{"compound": "CuGaSe2(110) with a Mg2NF(101) overlayer", "method": "r2SCAN+rVV10", "work of separation (WoS) [J m-2]": 0.990, "shortest interatomic distance across the interface [Å]": 1.97, "interface dipole potential step ΔV [eV]": -2.61}
{"compound": "Ti-terminated Ti2SnC(0001) (211 MAX type) covered by Cu(111)", "method": "r2SCAN+rVV10", "interfacial cleavage energy [J m-2]": 4.13, "metal–substrate work of adhesion W_a (not exceeding 2σ_metal) [J m-2]": 3.71, "equilibrium wetting angle θ_eq [degrees]": 0, "interfacial separation [Å]": 2.25}
{"compound": "Nb2GaC(0001) with a Nb4AlC3(0001) overlayer", "method": "r2SCAN+rVV10", "work of separation (WoS) [J m-2]": 5.57, "shortest interatomic distance across the interface [Å]": 3.08, "contact potential difference Φ(film) − Φ(substrate) [eV]": -0.166}
{"compound": "Ba4Ta2O9(0001) with an AlSb(110) overlayer", "method": "r2SCAN+rVV10", "work of separation (WoS) [J m-2]": 0.619, "shortest interatomic distance across the interface [Å]": 1.76, "interface dipole potential step ΔV [eV]": 2.74}